First-principles data

We ran PBEsol+DMFT on CoPtCu4Al intermetallic in Pm, No. 6 and found that its theoretical band gap is 0.00 eV. We ran HISS on the zirconium tantalum tin telluride ZrTaSnTe6 in P1, No. 1 and found that its theoretical band gap is 0.00 eV. We ran DFT (r2SCAN) on NiIn6 in P4/mmm and found that its theoretical band gap is 0.00 eV. When MgSc2Au2 intermetallic in P4/mbm, No. 127 is calculated with hybrid DFT (HSE06), the theoretical band gap is 0.00 eV. When the (001) surface of TiNiAl2 in Cmcm (6.2 Å film) is calculated with hybrid DFT (HSE06), the theoretical band gap is 0.00 eV. We ran DFT-PBEsol on iron diboride(10-10) surface in P6_3/mmc, No. 194 (4.8-Å-thick slab) and found that its theoretical band gap is 0.00 eV. We ran HSE06+D3(BJ) on a sheet of RhNi3Se8 in P-3m1 (1 layer) and found that its theoretical band gap is 0.00 eV. We ran r2SCAN+D3(BJ)-ATM on the (100) face of Ca4Zn3In intermetallic in I4/mmm, No. 139 (10.4-Å-thick slab) and found that its theoretical band gap is 0.00 eV. When Ag2CdGeS4 (orthorhombic, Pna2_1, Pna21) is measured, the band gap is 2.32 eV. We ran DFT (r2SCAN) on Ag2CdGeS4 in I-42m, No. 121 and found that its theoretical band gap is 0.96 eV. We ran DFT-PBEsol on NiAu4Sn10 intermetallic in R-3m, No. 166 and found that its theoretical band gap is 0.00 eV. When the (100) surface of BeAg2SnTe4 in I-42m (15.1 Å film) is calculated with hybrid DFT (HSE06), the theoretical band gap is 0.87 eV. When the (0001) surface of SnTe2 in P-3m1 (22.8 Å film) is calculated with DFT-PBEsol, the theoretical band gap is 0.00 eV.